[HSE06 ΔSCF on r2SCAN+rVV10 geometries] hydroxyl-covered monoclinic ZrO2(-111) with a bridging OH density of 4.5 × 10¹⁴ cm⁻², surface Zr atom (bonded to 6 O, and to C of the adsorbate; 1.8 Å below the adsorbate-free surface's top heavy atom) beside intact adsorbed AlEt3, at a coverage of 0.75/nm² (remark: its lab check passed, but had no case like this; its calibration, in a metal, may not carry over; a bond of the surface opens; less sure, as electrons probably drifted into a level that the hole pulls down; less sure for a transition metal in a compound): EB(Zr 3d5/2) (adsorbate-free surface E_vac = 0, calibrated to one experimental line) = 186.19 eV